DFT results

According to r²SCAN, Ba<sub>2</sub>LaZn in P4mm, No. 99 has a volume dependence of the magnetic moment, ∂ln m/∂ln V of 0.36 and a bulk modulus −V(∂P/∂V) of 17.4 GPa.

According to r²SCAN, Sc3Se in Cmcm has a volume dependence of the magnetic moment, ∂ln m/∂ln V of 0.87 and a bulk modulus −V(∂P/∂V) of 72.1 GPa.

At the r²SCAN+rVV10 level, LaCoSi in P4/nmm, No. 129 shows a volume dependence of the magnetic moment, ∂ln m/∂ln V of 0.77 and a bulk modulus −V(∂P/∂V) of 51.7 GPa.

According to r²SCAN, CrFeCo<sub>2</sub> in P4/mmm, No. 123 has a volume dependence of the magnetic moment, ∂ln m/∂ln V of 1.09 and a bulk modulus −V(∂P/∂V) of 163 GPa.

According to r²SCAN, MgNiIr<sub>4</sub>Ga<sub>2</sub> in P4/mmm, No. 123 has a volume dependence of the magnetic moment, ∂ln m/∂ln V of 0.66 and a bulk modulus −V(∂P/∂V) of 232 GPa.

According to r²SCAN, Ba<sub>6</sub>Ca<sub>5</sub> in Immm, No. 71 has a volume dependence of the magnetic moment, ∂ln m/∂ln V of 0.37 and a bulk modulus −V(∂P/∂V) of 10.4 GPa.

At the r²SCAN level, CaCo<sub>4</sub>Sn<sub>4</sub>Ge<sub>2</sub> in I-42m, No. 121 shows a volume dependence of the magnetic moment, ∂ln m/∂ln V of 4.34 and a bulk modulus −V(∂P/∂V) of 114 GPa.

At the r²SCAN level, Fe2Rh5Zn in I4/mmm shows a volume dependence of the magnetic moment, ∂ln m/∂ln V of 0.75 and a bulk modulus −V(∂P/∂V) of 216 GPa.

According to r²SCAN, ZrMnC in P-62m, No. 189 has a volume dependence of the magnetic moment, ∂ln m/∂ln V of 1.35 and a bulk modulus −V(∂P/∂V) of 180 GPa.

According to r²SCAN, Ni2PdCuN in P4/mmm has a volume dependence of the magnetic moment, ∂ln m/∂ln V of 3.84 and a bulk modulus −V(∂P/∂V) of 205 GPa.

At the r²SCAN level, Zr<sub>2</sub>Mn<sub>2</sub>C<sub>3</sub> in C2/m, No. 12 shows a volume dependence of the magnetic moment, ∂ln m/∂ln V of 1.70 and a bulk modulus −V(∂P/∂V) of 153 GPa.

At the r²SCAN level, WCr<sub>3</sub> in Fm-3m, No. 225 shows a volume dependence of the magnetic moment, ∂ln m/∂ln V of 2.39 and a bulk modulus −V(∂P/∂V) of 171 GPa.

At the r²SCAN level, CeOs<sub>2</sub>Si<sub>2</sub> in I4/mmm, No. 139 shows a volume dependence of the magnetic moment, ∂ln m/∂ln V of 1.07 and a bulk modulus −V(∂P/∂V) of 152 GPa.

At the r²SCAN level, Ni<sub>8</sub>Ge in I4/mmm, No. 139 shows a volume dependence of the magnetic moment, ∂ln m/∂ln V of 2.46 and a bulk modulus −V(∂P/∂V) of 206 GPa.

At the r²SCAN level, ScCoCuIn in F-43m, No. 216 shows a volume dependence of the magnetic moment, ∂ln m/∂ln V of 0.68 and a bulk modulus −V(∂P/∂V) of 107 GPa.

According to r²SCAN, NbVFe in Amm2, No. 38 has a volume dependence of the magnetic moment, ∂ln m/∂ln V of 1.97 and a bulk modulus −V(∂P/∂V) of 177 GPa.

According to r²SCAN, CeIrSb in Pnma, No. 62 has a volume dependence of the magnetic moment, ∂ln m/∂ln V of 1.99 and a bulk modulus −V(∂P/∂V) of 111 GPa.

At the r²SCAN level, Y<sub>5</sub>Fe<sub>2</sub>Ag in I4/mcm, No. 140 shows a volume dependence of the magnetic moment, ∂ln m/∂ln V of 0.93 and a bulk modulus −V(∂P/∂V) of 53.8 GPa.

At the r²SCAN level, FeCo2AuN in P4/mmm shows a volume dependence of the magnetic moment, ∂ln m/∂ln V of 0.49 and a bulk modulus −V(∂P/∂V) of 205 GPa.

At the r²SCAN level, Sc<sub>10</sub>Ga<sub>3</sub>Te<sub>3</sub> in P-62m, No. 189 shows a volume dependence of the magnetic moment, ∂ln m/∂ln V of 0.81 and a bulk modulus −V(∂P/∂V) of 77.7 GPa.

According to r²SCAN, Ti4MnSb2 in I4/mcm has a volume dependence of the magnetic moment, ∂ln m/∂ln V of 1.90 and a bulk modulus −V(∂P/∂V) of 84.2 GPa.

At the r²SCAN level, Ti<sub>6</sub>WIn in R-3m, No. 166 shows a volume dependence of the magnetic moment, ∂ln m/∂ln V of 1.04 and a bulk modulus −V(∂P/∂V) of 115 GPa.

According to r²SCAN, Ca<sub>4</sub>IrSb in C2/c, No. 15 has a volume dependence of the magnetic moment, ∂ln m/∂ln V of -1.52 and a bulk modulus −V(∂P/∂V) of 30.6 GPa.

At the r²SCAN level, RhIrTaO<sub>6</sub> in P4<sub>2</sub>nm, No. 102 shows a volume dependence of the magnetic moment, ∂ln m/∂ln V of 0.21 and a bulk modulus −V(∂P/∂V) of 266 GPa.